Relaxed structures from a DFT study of Cr on Mo's site at the 1/2⟨111⟩ 71° mixed dislocation in Mo (Im-3m)

They can include metastable forms and reference structures, such as a clean host or a free molecule. Learned potentials proposed many of the starting structures, and made any amorphous part.

The defect in the dipole's cell (CrMo608), relaxed in PBEsol with the first 426 atoms held:
609
Lattice="37.2058 0 -0.4518 1.2365 31.0146 0.4354 0 0 8.1315" pbc="T T T"
Mo 36.503 13.11 -0.17
Mo 32.739 15.192 -0.154
Mo 25.064 1.937 -0.149
Mo 32.927 1.933 -0.083
Mo 28.993 4.07 -0.117
Mo 36.82 4.25 -0.085
Mo 21.181 4.267 -0.144
Mo 25.13 6.333 -0.12
Mo 32.86 6.316 -0.112
Mo 17.371 6.608 -0.111
Mo 28.992 8.49 -0.117
Mo 36.648 8.634 -0.127
Mo 21.357 8.67 -0.1
Mo 32.789 10.741 -0.128
Mo 25.204 10.775 -0.101
Mo 28.992 12.929 -0.115
Mo 21.506 13.174 -0.055
Mo 25.257 15.262 -0.067
Mo 13.905 9.036 0.001
Mo 17.725 11.089 -0.047
Mo 21.602 17.72 0.013
Mo 25.364 19.785 -0.009
Mo 10.41 11.468 0.111
Mo 25.914 24.302 0.098
Mo 22.092 26.64 0.133
Mo 6.924 9.01 0.228
Mo 2.95 15.581 0.2
Mo 26.207 28.594 0.22
Mo 22.271 30.952 0.219
Mo 3.434 6.584 0.337
Mo 3.089 11.046 0.273
Mo 30.236 26.26 0.323
Mo 30.23 30.675 0.32
Mo 3.693 2.279 0.429
Mo 7.634 4.643 0.438
Mo 34.261 28.602 0.422
Mo 38.205 30.953 0.424
Mo 34.562 24.32 0.545
Mo 11.747 2.535 0.604
Mo 19.779 2.158 0.719
Mo 15.888 4.507 0.737
Mo 11.963 6.821 0.708
Mo 35.222 15.301 0.719
Mo 35.098 19.82 0.652
Mo 31.366 21.813 0.748
Mo 27.685 1.873 0.775
Mo 35.569 2.031 0.842
Mo 31.592 4.093 0.797
Mo 23.794 4.17 0.767
Mo 27.705 6.286 0.785
Mo 35.445 6.386 0.794
Mo 19.969 6.503 0.786
Mo 31.546 8.502 0.784
Mo 23.896 8.584 0.795
Mo 16.336 8.886 0.841
Mo 27.727 10.72 0.792
Mo 35.31 10.815 0.764
Mo 20.198 10.967 0.831
Mo 31.505 12.939 0.774
Mo 23.987 13.062 0.827
Mo 27.742 15.172 0.808
Mo 31.481 17.376 0.753
Mo 27.792 19.628 0.838
Mo 20.321 15.509 0.894
Mo 24.059 17.587 0.887
Mo 24.305 22.133 0.948
Mo 9.275 9.206 1.041
Mo 12.848 11.391 0.952
Mo 1.182 26.657 0.961
Mo 5.542 11.198 1.137
Mo 1.664 17.777 1.082
Mo 28.678 24.198 1.081
Mo 24.753 26.512 1.052
Mo 20.862 28.861 1.069
Mo 24.936 30.825 1.146
Mo 6.079 6.699 1.244
Mo 1.978 8.735 1.219
Mo 1.771 13.242 1.159
Mo 28.894 28.484 1.185
Mo 2.253 4.361 1.279
Mo 32.871 30.719 1.268
Mo 2.436 0.066 1.365
Mo 6.379 2.417 1.367
Mo 33.007 26.376 1.351
Mo 36.948 28.74 1.36
Mo 10.405 4.759 1.465
Mo 37.551 19.973 1.516
Mo 37.207 24.435 1.452
Mo 18.37 0.067 1.57
Mo 22.428 2.039 1.639
Mo 14.434 2.425 1.569
Mo 37.691 15.438 1.589
Mo 33.953 17.482 1.607
Mo 33.717 22.009 1.561
Mo 30.302 1.872 1.702
Mo 26.396 4.1 1.68
Mo 34.199 4.157 1.712
Mo 18.549 4.379 1.656
Mo 30.28 6.28 1.691
Mo 22.553 6.41 1.687
Mo 14.726 6.717 1.691
Mo 26.442 8.519 1.693
Mo 34.1 8.553 1.686
Mo 18.83 8.77 1.719
Mo 30.258 10.707 1.687
Mo 22.694 10.862 1.719
Mo 26.483 12.975 1.71
Mo 34.012 13.005 1.66
Mo 30.241 15.144 1.683
Mo 30.231 19.551 1.678
Mo 15.277 11.234 1.798
Mo 19.039 13.299 1.776
Mo 22.786 15.382 1.77
Mo 26.517 17.452 1.752
Mo 22.916 19.93 1.836
Mo 26.736 21.983 1.788
Mo 11.562 9.219 1.891
Mo 23.269 24.411 1.9
Mo 7.973 11.368 1.982
Mo 4.231 13.387 2.03
Mo 27.464 26.366 2.005
Mo 23.527 28.731 1.992
Mo 0.83 6.478 2.149
Mo 4.482 8.855 2.097
Mo 0.609 10.919 2.105
Mo 27.591 30.718 2.084
Mo 1.02 2.149 2.216
Mo 4.919 4.491 2.198
Mo 8.834 6.815 2.218
Mo 31.571 28.487 2.169
Mo 35.532 30.827 2.206
Mo 9.07 2.532 2.331
Mo 31.807 24.203 2.282
Mo 35.722 26.528 2.302
Mo 36.159 22.164 2.403
Mo 17.114 2.289 2.507
Mo 13.177 4.653 2.495
Mo 36.503 13.11 2.54
Mo 36.41 17.632 2.47
Mo 32.668 19.651 2.517
Mo 25.064 1.937 2.562
Mo 32.927 1.933 2.628
Mo 28.993 4.07 2.593
Mo 36.82 4.25 2.625
Mo 21.181 4.267 2.567
Mo 25.13 6.333 2.59
Mo 32.86 6.316 2.599
Mo 17.371 6.608 2.6
Mo 28.992 8.49 2.594
Mo 36.648 8.634 2.584
Mo 21.357 8.67 2.61
Mo 32.789 10.741 2.583
Mo 25.204 10.775 2.61
Mo 28.992 12.929 2.596
Mo 32.739 15.192 2.556
Mo 25.257 15.262 2.644
Mo 28.991 17.365 2.607
Mo 29.079 21.8 2.609
Mo 13.905 9.036 2.712
Mo 17.725 11.089 2.663
Mo 21.506 13.174 2.656
Mo 21.602 17.72 2.723
Mo 25.364 19.785 2.702
Mo 2.414 28.87 2.735
Mo 10.41 11.467 2.822
Mo 25.915 24.302 2.808
Mo 22.092 26.64 2.843
Mo 6.924 9.01 2.939
Mo 2.95 15.581 2.911
Mo 26.207 28.594 2.931
Mo 22.271 30.952 2.93
Mo 3.434 6.584 3.047
Mo 3.089 11.046 2.983
Mo 30.236 26.26 3.034
Mo 30.23 30.675 3.031
Mo 3.693 2.279 3.139
Mo 7.634 4.643 3.148
Mo 34.261 28.602 3.132
Mo 38.205 30.953 3.135
Mo 11.747 2.535 3.315
Mo 34.562 24.32 3.256
Mo 19.779 2.158 3.43
Mo 15.888 4.507 3.448
Mo 11.963 6.821 3.419
Mo 35.222 15.301 3.429
Mo 35.098 19.82 3.363
Mo 27.685 1.873 3.485
Mo 31.592 4.093 3.508
Mo 23.794 4.17 3.477
Mo 27.705 6.286 3.495
Mo 35.445 6.386 3.505
Mo 19.969 6.503 3.497
Mo 31.546 8.502 3.495
Mo 23.896 8.584 3.505
Mo 27.727 10.72 3.502
Mo 35.31 10.815 3.475
Mo 20.198 10.967 3.542
Mo 31.505 12.939 3.485
Mo 23.987 13.062 3.537
Mo 27.742 15.172 3.518
Mo 31.481 17.376 3.464
Mo 27.792 19.628 3.548
Mo 31.366 21.813 3.458
Mo 35.569 2.031 3.553
Mo 16.336 8.886 3.552
Mo 20.321 15.509 3.605
Mo 24.059 17.587 3.598
Mo 12.848 11.391 3.662
Mo 24.305 22.133 3.658
Mo 1.182 26.657 3.671
Mo 9.274 9.205 3.752
Mo 5.542 11.198 3.848
Mo 1.664 17.777 3.792
Mo 28.677 24.197 3.791
Mo 24.753 26.512 3.762
Mo 20.862 28.861 3.78
Mo 1.978 8.735 3.929
Mo 1.771 13.242 3.869
Mo 28.894 28.484 3.895
Mo 24.936 30.825 3.857
Mo 2.253 4.361 3.99
Mo 6.079 6.699 3.954
Mo 32.871 30.719 3.978
Mo 2.436 0.066 4.075
Mo 6.379 2.417 4.078
Mo 33.007 26.376 4.062
Mo 36.948 28.74 4.071
Mo 10.405 4.759 4.176
Mo 37.551 19.973 4.227
Mo 37.207 24.435 4.163
Mo 18.37 0.067 4.28
Mo 22.428 2.039 4.349
Mo 14.434 2.425 4.279
Mo 37.691 15.438 4.299
Mo 33.953 17.482 4.318
Mo 33.717 22.009 4.271
Mo 30.302 1.872 4.413
Mo 26.396 4.1 4.39
Mo 34.199 4.157 4.423
Mo 18.549 4.379 4.367
Mo 30.28 6.28 4.402
Mo 22.553 6.41 4.398
Mo 14.726 6.717 4.402
Mo 26.442 8.519 4.404
Mo 34.1 8.553 4.396
Mo 18.83 8.77 4.429
Mo 30.258 10.707 4.397
Mo 22.694 10.862 4.429
Mo 26.483 12.975 4.42
Mo 34.012 13.005 4.37
Mo 30.241 15.144 4.393
Mo 30.231 19.551 4.388
Mo 15.277 11.234 4.509
Mo 19.039 13.299 4.487
Mo 22.786 15.382 4.48
Mo 26.517 17.452 4.462
Mo 22.916 19.93 4.547
Mo 26.736 21.983 4.498
Mo 11.562 9.219 4.602
Mo 23.269 24.411 4.61
Mo 7.973 11.368 4.693
Mo 4.231 13.387 4.741
Mo 27.464 26.366 4.715
Mo 23.527 28.731 4.703
Mo 4.482 8.855 4.808
Mo 0.609 10.919 4.816
Mo 27.591 30.718 4.794
Mo 1.02 2.149 4.926
Mo 4.919 4.491 4.909
Mo 0.83 6.478 4.86
Mo 8.834 6.815 4.928
Mo 31.571 28.487 4.879
Mo 35.532 30.827 4.917
Mo 9.07 2.532 5.041
Mo 31.806 24.204 4.992
Mo 35.722 26.528 5.012
Mo 36.159 22.164 5.113
Mo 17.114 2.289 5.218
Mo 13.177 4.653 5.205
Mo 36.41 17.632 5.18
Mo 32.668 19.651 5.228
Mo 25.064 1.937 5.272
Mo 32.927 1.933 5.338
Mo 28.993 4.07 5.304
Mo 36.82 4.25 5.336
Mo 21.181 4.267 5.277
Mo 25.13 6.333 5.301
Mo 32.86 6.316 5.309
Mo 17.371 6.608 5.31
Mo 28.992 8.49 5.304
Mo 36.648 8.634 5.294
Mo 21.357 8.67 5.321
Mo 32.788 10.741 5.293
Mo 25.204 10.775 5.32
Mo 28.992 12.929 5.307
Mo 36.503 13.11 5.251
Mo 32.739 15.192 5.267
Mo 28.991 17.365 5.318
Mo 29.079 21.8 5.319
Mo 13.905 9.036 5.422
Mo 17.725 11.089 5.374
Mo 21.506 13.174 5.366
Mo 25.257 15.262 5.354
Mo 21.602 17.721 5.434
Mo 25.364 19.785 5.412
Mo 2.414 28.87 5.445
Mo 10.41 11.467 5.532
Mo 25.914 24.302 5.519
Mo 6.924 9.01 5.649
Mo 2.95 15.581 5.621
Mo 22.092 26.64 5.554
Mo 26.207 28.594 5.641
Mo 22.271 30.952 5.64
Mo 3.089 11.046 5.694
Mo 30.235 26.26 5.744
Mo 30.23 30.675 5.741
Mo 3.693 2.279 5.85
Mo 3.434 6.584 5.758
Mo 34.261 28.602 5.843
Mo 38.205 30.953 5.845
Mo 7.634 4.642 5.859
Mo 11.747 2.535 6.025
Mo 34.561 24.32 5.966
Mo 19.779 2.158 6.14
Mo 11.963 6.821 6.129
Mo 35.222 15.301 6.14
Mo 35.098 19.82 6.073
Mo 27.685 1.873 6.196
Mo 31.592 4.093 6.218
Mo 23.794 4.17 6.188
Mo 15.888 4.507 6.158
Mo 27.705 6.286 6.206
Mo 35.445 6.386 6.215
Mo 19.969 6.503 6.207
Mo 31.546 8.502 6.205
Mo 23.896 8.584 6.216
Mo 27.727 10.72 6.213
Mo 35.31 10.815 6.185
Mo 31.505 12.939 6.195
Mo 23.987 13.062 6.248
Mo 27.742 15.172 6.229
Mo 31.481 17.376 6.174
Mo 31.366 21.813 6.169
Mo 35.569 2.031 6.263
Mo 16.336 8.886 6.262
Mo 20.198 10.967 6.252
Mo 20.321 15.509 6.315
Mo 24.059 17.587 6.308
Mo 27.792 19.628 6.259
Mo 12.848 11.39 6.373
Mo 24.305 22.133 6.369
Mo 1.182 26.657 6.382
Mo 9.274 9.206 6.463
Mo 1.664 17.777 6.503
Mo 28.677 24.197 6.502
Mo 24.753 26.512 6.473
Mo 20.862 28.861 6.49
Mo 1.978 8.735 6.64
Mo 5.542 11.198 6.558
Mo 1.771 13.242 6.58
Mo 28.894 28.484 6.606
Mo 24.936 30.826 6.567
Mo 2.253 4.361 6.7
Mo 6.079 6.699 6.665
Mo 32.871 30.719 6.689
Mo 2.436 0.066 6.786
Mo 6.379 2.417 6.789
Mo 33.007 26.376 6.772
Mo 36.948 28.74 6.781
Mo 10.405 4.758 6.887
Mo 37.551 19.973 6.937
Mo 37.207 24.435 6.873
Mo 18.37 0.067 6.991
Mo 14.434 2.425 6.99
Mo 37.691 15.438 7.009
Mo 33.953 17.482 7.028
Mo 33.717 22.009 6.981
Mo 30.302 1.872 7.124
Mo 22.428 2.039 7.06
Mo 26.396 4.1 7.101
Mo 34.199 4.157 7.134
Mo 18.549 4.379 7.078
Mo 30.28 6.28 7.113
Mo 22.553 6.41 7.109
Mo 14.726 6.717 7.113
Mo 26.442 8.519 7.115
Mo 34.1 8.553 7.107
Mo 18.83 8.77 7.14
Mo 30.258 10.707 7.108
Mo 22.694 10.862 7.14
Mo 26.483 12.975 7.131
Mo 34.012 13.005 7.081
Mo 30.241 15.144 7.104
Mo 30.231 19.551 7.098
Mo 15.277 11.234 7.22
Mo 19.039 13.299 7.198
Mo 22.786 15.382 7.191
Mo 26.517 17.452 7.172
Mo 26.736 21.983 7.208
Mo 11.562 9.219 7.313
Mo 22.916 19.93 7.257
Mo 23.269 24.411 7.32
Mo 7.973 11.368 7.404
Mo 27.464 26.366 7.425
Mo 23.527 28.731 7.413
Mo 4.482 8.855 7.519
Mo 0.609 10.919 7.527
Mo 4.231 13.387 7.452
Mo 27.591 30.718 7.504
Mo 1.02 2.149 7.637
Mo 4.919 4.491 7.62
Mo 0.83 6.478 7.571
Mo 8.834 6.815 7.639
Mo 31.571 28.487 7.589
Mo 35.532 30.827 7.627
Mo 31.807 24.204 7.702
Mo 35.722 26.528 7.722
Mo 9.07 2.532 7.752
Mo 36.159 22.164 7.823
Mo 17.114 2.289 7.929
Mo 13.177 4.653 7.916
Mo 36.41 17.632 7.89
Mo 32.668 19.651 7.938
Mo 28.991 17.365 8.028
Mo 29.078 21.8 8.029
Mo 2.414 28.87 8.156
Mo 14.123 13.569 0.037
Mo 17.854 15.638 0.018
Mo 10.401 15.878 0.107
Mo 21.809 22.249 0.071
Mo 6.689 13.538 0.182
Mo 7.77 0.298 0.522
Mo 15.704 0.192 0.642
Mo 16.581 13.434 0.901
Mo 5.074 28.986 0.947
Mo 9.161 13.644 1.036
Mo 12.898 15.851 0.981
Mo 16.651 17.96 0.962
Mo 9.14 18.087 1.016
Mo 20.441 20.052 0.958
Mo 5.335 20.206 1.024
Mo 12.901 20.322 1.005
Mo 1.459 22.284 1.022
Mo 16.737 22.435 0.996
Mo 9.123 22.517 1.013
Mo 20.67 24.515 1.003
Mo 5.201 24.631 0.994
Mo 12.921 24.708 1.012
Mo 16.843 26.846 1.021
Mo 9.054 26.919 0.993
Mo 12.955 29.141 1.013
Mo 5.42 15.719 1.071
Mo 10.411 0.342 1.469
Mo 19.134 17.846 1.843
Mo 11.65 13.656 1.893
Mo 7.904 15.829 1.943
Mo 15.383 15.76 1.855
Mo 11.65 18.1 1.903
Mo 15.429 20.249 1.89
Mo 7.861 20.283 1.917
Mo 19.28 22.349 1.889
Mo 3.997 22.384 1.915
Cr 11.649 22.528 1.905
Mo 7.79 24.698 1.9
Mo 15.502 24.681 1.909
Mo 3.823 26.768 1.874
Mo 19.458 26.751 1.932
Mo 11.648 26.938 1.906
Mo 7.717 29.083 1.872
Mo 15.575 29.079 1.937
Mo 4.14 17.909 1.959
Mo 5.11 0.191 2.294
Mo 13.049 0.299 2.415
Mo 14.123 13.569 2.748
Mo 17.854 15.638 2.729
Mo 10.401 15.879 2.817
Mo 6.633 18.017 2.84
Mo 14.155 18.051 2.788
Mo 2.828 20.1 2.846
Mo 17.944 20.159 2.781
Mo 10.397 20.336 2.804
Mo 21.809 22.249 2.781
Mo 6.55 22.465 2.812
Mo 14.171 22.501 2.798
Mo 2.607 24.54 2.802
Mo 18.084 24.608 2.812
Mo 10.376 24.714 2.8
Mo 6.445 26.859 2.787
Mo 14.24 26.912 2.817
Mo 10.34 29.142 2.797
Mo 6.689 13.537 2.893
Mo 18.211 28.979 2.859
Mo 7.77 0.298 3.232
Mo 15.704 0.192 3.353
Mo 16.581 13.434 3.612
Mo 9.161 13.644 3.747
Mo 12.898 15.85 3.691
Mo 16.652 17.96 3.672
Mo 9.14 18.085 3.725
Mo 20.441 20.053 3.669
Mo 5.335 20.205 3.734
Mo 12.905 20.315 3.698
Mo 1.459 22.284 3.732
Mo 16.739 22.435 3.705
Mo 9.115 22.516 3.705
Mo 20.67 24.515 3.713
Mo 5.201 24.631 3.705
Mo 12.925 24.715 3.704
Mo 16.844 26.846 3.732
Mo 9.053 26.92 3.702
Mo 5.074 28.986 3.657
Mo 12.955 29.141 3.723
Mo 5.42 15.719 3.781
Mo 10.411 0.341 4.179
Mo 11.65 13.656 4.603
Mo 15.383 15.76 4.566
Mo 19.134 17.846 4.554
Mo 11.649 18.098 4.612
Mo 15.431 20.248 4.599
Mo 7.86 20.28 4.625
Mo 19.28 22.349 4.6
Mo 3.997 22.384 4.626
Mo 11.649 22.528 4.593
Mo 7.788 24.699 4.609
Mo 15.505 24.681 4.618
Mo 3.823 26.768 4.584
Mo 19.458 26.751 4.643
Mo 11.647 26.941 4.615
Mo 7.717 29.082 4.582
Mo 15.575 29.079 4.647
Mo 7.904 15.83 4.654
Mo 4.14 17.909 4.67
Mo 5.11 0.191 5.004
Mo 13.05 0.299 5.126
Mo 17.854 15.638 5.439
Mo 14.123 13.569 5.458
Mo 10.401 15.879 5.528
Mo 14.155 18.051 5.498
Mo 17.944 20.159 5.491
Mo 10.388 20.319 5.521
Mo 21.809 22.249 5.492
Mo 6.55 22.465 5.522
Mo 14.191 22.5 5.515
Mo 2.607 24.54 5.512
Mo 18.084 24.608 5.523
Mo 10.365 24.731 5.517
Mo 6.445 26.859 5.498
Mo 14.24 26.912 5.528
Mo 10.341 29.142 5.508
Mo 6.689 13.538 5.604
Mo 6.633 18.017 5.551
Mo 2.828 20.101 5.556
Mo 18.211 28.979 5.57
Mo 7.77 0.298 5.943
Mo 15.704 0.192 6.063
Mo 16.581 13.434 6.323
Mo 12.898 15.85 6.401
Mo 16.651 17.96 6.383
Mo 9.14 18.087 6.438
Mo 20.441 20.053 6.379
Mo 5.336 20.206 6.445
Mo 12.91 20.306 6.42
Mo 1.459 22.284 6.443
Mo 16.737 22.435 6.418
Mo 9.104 22.516 6.427
Mo 20.67 24.515 6.424
Mo 5.201 24.631 6.415
Mo 12.931 24.725 6.427
Mo 16.843 26.846 6.442
Mo 9.054 26.919 6.415
Mo 5.074 28.986 6.368
Mo 12.955 29.141 6.434
Mo 9.161 13.644 6.457
Mo 5.42 15.719 6.491
Mo 10.411 0.342 6.89
Mo 11.65 13.656 7.314
Mo 15.383 15.76 7.276
Mo 19.134 17.846 7.265
Mo 11.65 18.098 7.326
Mo 15.431 20.247 7.313
Mo 7.859 20.282 7.339
Mo 19.28 22.349 7.31
Mo 3.998 22.384 7.336
Mo 7.787 24.698 7.323
Mo 15.504 24.683 7.332
Mo 3.823 26.768 7.295
Mo 11.649 26.941 7.329
Mo 7.717 29.083 7.293
Mo 7.904 15.83 7.364
Mo 4.14 17.909 7.38
Mo 11.649 22.528 7.351
Mo 19.458 26.751 7.353
Mo 15.575 29.078 7.358
Mo 5.11 0.191 7.715
Mo 13.05 0.299 7.836
Mo 14.156 18.049 8.211
Mo 17.944 20.158 8.202
Mo 10.393 20.328 8.244
Mo 6.548 22.465 8.235
Mo 14.18 22.5 8.238
Mo 2.607 24.54 8.223
Mo 18.084 24.608 8.233
Mo 10.371 24.721 8.24
Mo 6.445 26.859 8.208
Mo 14.241 26.913 8.24
Mo 10.341 29.143 8.218
Mo 6.632 18.017 8.261
Mo 2.828 20.101 8.267
Mo 18.211 28.979 8.281
